Calculated properties

[PBE0-D3(BJ)] the gas-phase reaction Hf(OMe)4(NCMe) → Hf(OMe)4 + MeCN, NCMe: acetonitrile: d(Hf-N) to the leaving ligand in the reactant = 2.470 Å, cumulative Wiberg-Mayer bond order of the leaving ligand to the remaining fragment = 0.25, relaxed force constant of the bond that breaks = 43 N/m, net Bader charge on the leaving group in the reactant = 0.04 e, D_e to unrelaxed fragments = 61 kJ/mol
[PBE0-D3(BJ)] gas-phase reaction HfCl3(NHEt) → HfCl3 + NHEt: d(Hf-N) to the leaving ligand in the reactant = 1.971 Å, cumulative Wiberg-Mayer bond order of the leaving ligand to the remaining fragment = 1.15, relaxed force constant of the bond that breaks = 380 N/m, net Bader charge on the leaving group in the reactant = -0.50 e, D_e to unrelaxed fragments = 451 kJ/mol
[PBE0-D3(BJ)] the gas-phase reaction HfCl3(NMe2) → HfCl3 + NMe2: d(Hf-N) to the leaving ligand in the reactant = 1.970 Å, cumulative Wiberg-Mayer bond order of the leaving ligand to the remaining fragment = 1.11, relaxed force constant of the bond that breaks = 378 N/m, net Bader charge on the leaving group in the reactant = -0.48 e, D_e to unrelaxed fragments = 425 kJ/mol
[PBE0-D3(BJ)] gas-phase reaction HfF4(NH3) → HfF4 + NH3: d(Hf-N) to the leaving ligand in the reactant = 2.424 Å, cumulative Wiberg-Mayer bond order of the leaving ligand to the remaining fragment = 0.32, relaxed force constant of the bond that breaks = 86 N/m, net Bader charge on the leaving group in the reactant = 0.09 e, D_e to unrelaxed fragments = 127 kJ/mol
[PBE0-D3(BJ)] the gas-phase reaction Hf(NMe2)3(hmds) → Hf(NMe2)3 + hmds, hmds: bis(trimethylsilyl)amido: d(Hf-N) to the leaving ligand in the reactant = 2.070 Å, cumulative Wiberg-Mayer bond order of the leaving ligand to the remaining fragment = 0.88, relaxed force constant of the bond that breaks = 250 N/m, net Bader charge on the leaving group in the reactant = -0.65 e, D_e to unrelaxed fragments = 516 kJ/mol
[PBE0-D3(BJ)] gas-phase reaction Hf(NHEt)(NMe2)3 → Hf(NMe2)3 + NHEt: d(Hf-N) to the leaving ligand in the reactant = 2.044 Å, cumulative Wiberg-Mayer bond order of the leaving ligand to the remaining fragment = 0.96, relaxed force constant of the bond that breaks = 289 N/m, net Bader charge on the leaving group in the reactant = -0.63 e, D_e to unrelaxed fragments = 429 kJ/mol